Simulation summary

Cd5STeSe3 (Cm) / PET-MAD-S 1.6 (machine-learned potential) / VRH shear modulus G 28.39 GPa / E_VRH 73.18 GPa / highest zone-center phonon frequency of the computed cell 215.7 1/cm / ν (Hill average) 0.289 / polycrystalline longitudinal elastic wave velocity vl 3.758 km/s / transverse elastic wave velocity in the polycrystal 2.047 km/s
monoclinic CdNa2SiSeS3 (No. 8) / PET-OMAD-S (machine-learned potential) / VRH shear modulus G 15.53 GPa / E_VRH 40.29 GPa / highest zone-center phonon frequency of the computed cell 489.3 1/cm / mixing enthalpy with respect to I-42m Na2CdSiSe4 and I-42m Na2CdSiS4 3.241 meV per atom / ν (Hill average) 0.297 / polycrystalline longitudinal elastic wave velocity vl 3.885 km/s
triclinic CdLiAgSiSeS3 (No. 1) / PET-OMAD-S+D3(BJ) (machine-learned potential) / VRH shear modulus G 16.97 GPa / E_VRH 46.24 GPa / highest zone-center phonon frequency of the computed cell 518.3 1/cm / mixing enthalpy with respect to I-4 AgLiCdSiS4 and I-4 AgLiCdSiSe4 0.901 meV per atom / ν (Hill average) 0.362 / polycrystalline longitudinal elastic wave velocity vl 4.270 km/s
rhombohedral Zn2CdMg2Se5 (No. 160) / SevenNet-0 (machine-learned potential) / VRH shear modulus G 16.03 GPa / E_VRH 43.32 GPa / C11 74.26 GPa / C12 36.77 GPa / C13 31.53 GPa / C33 87.95 GPa